According to CCSD(T)//PBE0-D3(BJ), the gas-phase reaction TiI4 + SiH4 → TiHI3 + SiH3I (remark: not checked against measurements) has an activation enthalpy at 298 K (one step, from separated reactants) of 110.6 kJ/mol.
According to ωB97M-V//ωB97X-D3(BJ), the unimolecular decomposition GaH2(PH3)⁻ → PH3 + GaH2⁻ in vacuum (remark: not checked against measurements) has a dissociation energy at 0 K of 0.21 eV.
According to HSE06 on r2SCAN geometries, a Ga atom (bonded to 5 O; to 4 O without the defect; 2.44 Å from the defect) at interstitial H (charge -1; as a hydroxyl; nearest metals Zn at 2.4 Å, Ga at 2.4 Å, Zn at 2.7 Å, In at 3.1 Å and In at 3.3 Å) in a-InGaZnO4 (remark: such values missed their lab check; a learned potential made the glass; metals trap two of the electrons, and in HSE06 such forms are almost never as stable as charge +1; includes a lasting rearrangement of the glass) has a quadrupole coupling C_Q of ⁷¹Ga of -23.7 MHz.
At the transition-state theory on ωB97M-V//r2SCAN+rVV10 level, tetrakis(dimethylamido)hafnium adsorbed on a full inhibitor layer of pivalic acid (bound by tBuCOOH + OH* → C5H9O2* + H2O; 3.3 per nm²), less one molecule per cell, on amorphous HfO2 with 6.7 OH per nm² (1.19 nm² cell, gas at 10 Pa) (remark: not checked against measurements; one patch of a glass that a learned potential made; with estimated vibrations) shows a log10 of the equilibrium fractional coverage by the intact molecule, ignoring reactions (250 °C) of -4.7.
At the scalar-relativistic MP2 level, the helium–cadmium neutral-atom pair in isolation (lowest state found, referenced to the free atoms) (remark: not checked against measurements) shows an interaction energy (1.3 Å apart) of 6.947 eV, an interaction energy (1.4 Å apart) of 4.948 eV, an interaction energy (1.5 Å apart) of 3.601 eV, an interaction energy (1.6 Å apart) of 2.669 eV, an interaction energy (1.8 Å apart) of 1.521 eV and an interaction energy (2 Å apart) of 0.887 eV.
At the transition-state theory on PBEsol level, a single Mo adatom on a pseudomorphic Ru monolayer on Mo(110) (remark: not checked against measurements; the added element's arrangement is assumed; the prefactor is assumed, and may be tenfold off) shows a rate per path of hopping in the easiest direction (25 °C) of 94 s⁻¹, a rate per path of hopping in the easiest direction (100 °C) of 18000 s⁻¹, a rate per path of hopping in the easiest direction (250 °C) of 7.4e+06 s⁻¹ and a rate per path of hopping in the easiest direction (400 °C) of 2.3e+08 s⁻¹.
At the RPBE//rev-vdW-DF2 level, SiH3Br on W(110) (remark: the same calculation in rev-vdW-DF2 missed its lab check; some starts fell apart, so it may be short-lived) shows an adsorption energy (negative if bound) of -2.08 eV and a formation energy (against SiH4(g), HBr(g) and H2(g)) of -2.76 eV.
According to r2SCAN meta-GGA, a Ga atom (bonded to 5 O; to 4 O without the defect; 3.89 Å from the defect) at an O vacancy holding one H (charge -1; as H on metal; the missing O was bonded to 2 In and 1 Ga; nearest metals Ga at 1.8 Å, In at 2.2 Å, In at 2.2 Å, Ga at 3.4 Å and In at 3.5 Å) in amorphous In-Ga-Zn oxide (In:Ga:Zn = 2:3:1) (remark: not checked against measurements; a learned potential made the glass; it may ionize in a larger cell; metals trap two of the electrons, and in HSE06 such forms are almost never as stable as charge +1; includes a lasting rearrangement of the glass; without the cell's charged background, about 0.2 eV higher per unit of positive charge; with the core hole its sign may differ) has an initial-state Ga 1s binding-energy shift (relative to its element's mean in the defect-free film) of 0.48 eV and an initial-state Ga 1s binding-energy shift (relative to the same atom without the defect) of 0.48 eV.
According to r2SCAN-D4//ωB97X-D3(BJ), electron-impact dissociative attachment of Zn(GeH3)Cl gas forming Zn(GeH3) and Cl⁻ (remark: not checked against measurements) has a thermochemical threshold energy at 0 K of 0.96 eV.
At the B2GP-PLYP-D3(BJ)//ωB97X-D3(BJ) level, the gas-phase dissociative electron attachment e⁻ + SnH2(NMe2)2 → SnH2(NMe2) + NMe2⁻ (remark: not checked against measurements) shows a thermochemical threshold energy at 0 K of 2.02 eV.
At the B2GP-PLYP-D3(BJ)//ωB97X-D3(BJ) level, gaseous Ti(OMe)4 (name: tetramethoxotitanium) (remark: not checked against measurements) shows a vertical ionization energy of 9.72 eV, an adiabatic ionization energy of 8.82 eV, an adiabatic electron affinity of 0.16 eV and an anion vertical detachment energy of 0.96 eV.
According to ωB97M-V/SMD//B3LYP-D4, the splitting of the Ge-Ge bond by aqueous F⁻ in the GeF3-GeH3 cluster representing germanium (3 extra explicit H2O, [etchant] = 1 M, associative pathway) (remark: this method missed its lab check) has an electronic energy of the fourth transition state relative to the separated reactants (2 H transfers) of 67.2 kJ/mol and an electronic energy of the product complex relative to the separated reactants of -75.1 kJ/mol.
According to r2SCAN+rVV10//rev-vdW-DF2, the reaction Ti(CH3CH(CH2)CH3)(N(CH3)2)2Cl* + H* → Ti(N(CH3)2)2Cl* + CH3CH(CH3)CH3* on Al-terminated γ-TiAl(110) (remark: this method puts whole depositions too far uphill; the slab's lower magnetic state isn't used) has a reaction energy (each species adsorbed separately) of -0.45 eV.
According to rev-vdW-DF2, an ordered monolayer of the thiol C12H26S (R-SH → RS* + ½ H2, R = dodecyl) on clean Ag(111) (grafting density 3.97 molecules/nm², 2 per simulation cell) (remark: not checked against measurements) has a work function of the uncoated surface of 4.80 eV.
According to HSE06-D3(BJ)//r2SCAN+rVV10, the reaction Ru(tmm)(CO)3 → Ru(tmm)(CO)2* + CO (Ru(tmm)(CO)3 = tricarbonyl(trimethylenemethane)ruthenium) on SiO2 (amorphous, 4.1 surface F per nm²) (surface cell area 1.45 nm²) (remark: r2SCAN+rVV10 missed its lab check on barriers; a lower path may exist; one patch of a glass that a learned potential made; the slab has a lower form) has an activation barrier (from the adsorbed state) of 2.16 eV and a transition-state energy (relative to the separated reactants) of 1.38 eV.
At the HSE06+D3(BJ)//r2SCAN+rVV10 level, an adsorbed Ir monomer on fully H-capped Si(111) (one H per topmost Si) (remark: the same calculation in r2SCAN+rVV10 missed its lab check on metal adatoms; it lies within the top layers, so is no ordinary adatom; may depend on the cell and k-mesh) shows an adsorption energy from the free atom (negative if bound) of -5.235 eV.
At the ωB97M-V without VV10//ωB97X-D3(BJ) level, gaseous TaO2I (name: iododioxotantalum) shows a dipole moment of 4.87 D.
According to RPBE, the hop of a single Pt impurity into an adjacent Cu vacancy in Cu (copper) in Fm-3m (jump distance 2.53 Å, fractional displacement (0, 0.5, 0.5)) (remark: not checked against measurements) has an energy barrier of 1.03 eV.
According to r2SCAN meta-GGA, an O atom (bonded to 4 In; 3.17 Å from the defect) at an O vacancy holding two H (charge +2; as one H on metal and a hydroxyl; the missing O was bonded to 4 In; nearest metals In at 2.0 Å, In at 2.1 Å, In at 2.7 Å, In at 2.8 Å and In at 3.8 Å) in amorphous In2O3 (remark: such values missed their lab check; a learned potential made the glass) has a quadrupole coupling C_Q of ¹⁷O of 1.73 MHz and a field-gradient asymmetry η of 0.22.
According to RPBE + transition-state theory with r2SCAN vibrations, V_Si at the Pd-terminated (10-11) surface of Fe2P-type Pd2Si (most stable termination, unreconstructed) (remark: the same calculation in r2SCAN missed its lab check on pure metals' adatoms; the vibrations may not be converged with the k-points; a lower path may exist; a lower form of the defect may exist; the crystal distorts easily, so it may depend on the cell; may be far off, as the crystal is nearly unstable) has a log10 of the defect's own diffusion coefficient in cm²/s at 300 °C (across [010]) of -14.0, a log10 of the surface mass-transport diffusivity δD in cm³/s at 100 °C (across [010], stoichiometric crystal) of -31.6, a log10 of the surface mass-transport diffusivity δD in cm³/s at 300 °C (across [010], stoichiometric crystal) of -23.5 and a log10 of the surface mass-transport diffusivity δD in cm³/s at 400 °C (across [010], stoichiometric crystal) of -21.2.
At the r2SCAN meta-GGA level, an O atom (bonded to 1 In, 2 Ga and 1 Zn at 1.91 to 2.33 Å) in a-InGaZnO (In:Ga:Zn = 1:3:2) (pristine, quenched model 1) (remark: such values missed their lab check; a learned potential made the glass; the sign means little, as η is near 1) shows a quadrupole coupling C_Q of ¹⁷O of 1.93 MHz and a field-gradient asymmetry η of 0.94.
At the DD-RSH-CAM level, an Ir substitutional on Al in cubic aluminum arsenide shows a zero phonon line (electron capture at charge +1) of 1.49 eV, a relaxation energy (electron capture at charge +1) of 0.29 eV, a mean phonon energy (electron capture at charge +1) of 27 meV, a lower bound on the Huang Rhys factor (electron capture at charge +1) of 10.6, a classical barrier to nonradiative capture (electron capture at charge +1) of 1.27 eV and an emission peak if radiative (electron capture at charge +1) of 1.21 eV.
According to ωB97M-V//ωB97X-D3(BJ), the gas-phase dissociation B(CH2SiMe3)Cl2⁺ → B(CH2SiMe3)Cl + Cl⁺ (remark: not checked against measurements) has a dissociation energy at 0 K of 8.80 eV.
At the transition-state theory on ωB97M-V//r2SCAN+rVV10 level, bis(ethylcyclopentadienyl)ruthenium adsorbed on a full inhibitor layer of aniline (bound by aniline + OH* → C6H6N* + H2O; 3.9 per nm²) on a-Ta2O5 slab with 4.7 surface OH per nm² (surface cell area 1.27 nm²) (remark: not checked against measurements; one patch of a glass that a learned potential made; the slab has a lower form; with estimated vibrations) shows a Arrhenius activation energy of molecular desorption (250 °C) of 0.76 eV, a log10 of the rate constant of molecular desorption in s⁻¹ (150 °C) of 9.1, a log10 of the rate constant of molecular desorption in s⁻¹ (250 °C) of 10.9 and a log10 of the rate constant of molecular desorption in s⁻¹ (350 °C) of 12.1.
At the ωB97M-V//ωB97X-D3(BJ) level, SO2F⁺ formation from gas-phase SO2F2 (e⁻ + SO2F2 → SO2F⁺ + F + 2e⁻) (remark: not checked against measurements) shows a thermochemical threshold energy at 0 K of 15.15 eV.
According to r2SCAN meta-GGA, an extra H atom in amorphous W2N (mean over cells, without zero-point energy) (remark: not checked against measurements; for H in metallic glasses such barriers are mostly above the measured ones; a learned potential made the glass) has an activation energy of permeation (per atom, from H2 gas) of 0.80 eV.
According to RPBE, a single Cu adatom on the Ta(110) surface alloy with 25 at.% Ni in the outermost layer (remark: not checked against measurements; the added element's arrangement is assumed) has a hopping diffusion barrier in the easiest direction of 0.437 eV and a barrier for exchange with a surface atom of 0.678 eV.
According to rev-vdW-DF2, HCHO* on F-precovered Ir(111), 13.6 F nm⁻² (supercell area of 1.03 nm²) (remark: this method missed its lab check on clean surfaces) has an adsorption energy (negative if bound) of -1.73 eV.
According to r2SCAN+rVV10 on rev-vdW-DF2 geometries, one Re atom on defect-free freestanding single-layer 1H-NbS2 (remark: this method missed its lab check; a second code binds it more weakly; noisy, as this method makes the sheet falsely magnetic) has a binding energy (at its deepest site, against the free atom, positive if bound) of 5.98 eV and an energy relative to the free atom (at the transition state for passing through) of -3.19 eV.
At the r2SCAN meta-GGA level, a Zn atom (bonded to 4 O; 3.99 Å from the defect) at interstitial H (charge -1; as a hydroxyl; nearest metals In at 2.6 Å, Zn at 2.6 Å, In at 2.6 Å, In at 2.6 Å and Zn at 2.7 Å) in amorphous In-Ga-Zn oxide (In:Ga:Zn = 2:1:1) (remark: not checked against measurements; a learned potential made the glass; it may ionize in a larger cell; metals trap two of the electrons, and in HSE06 such forms are almost never as stable as charge +1; without the cell's charged background, about 0.2 eV higher per unit of positive charge; with the core hole its sign may differ) shows an initial-state Zn 1s binding-energy shift (relative to its element's mean in the defect-free film) of 0.00 eV and an initial-state Zn 1s binding-energy shift (relative to the same atom without the defect) of 0.17 eV.
At the harmonic transition-state theory on RPBE//rev-vdW-DF2 level, I* + SiH4* → HI* + SiH3* on Si-terminated tetragonal MoSi2(112) shows a log10 of the forward rate constant in s⁻¹ (200 °C, per site at unit coverages) of -1.3, a log10 of the forward rate constant in s⁻¹ (300 °C, per site at unit coverages) of 0.9, a log10 of the forward rate constant in s⁻¹ (400 °C, per site at unit coverages) of 2.5 and a log10 of the backward rate constant in s⁻¹ (300 °C, per site at unit coverages) of 7.5.
According to B2GP-PLYP-D3(BJ)//ωB97X-D3(BJ), gaseous SiHClBr2 (name: dibromochlorosilane) (remark: not checked against measurements) has an adiabatic electron affinity of 0.82 eV and an anion vertical detachment energy of 2.69 eV.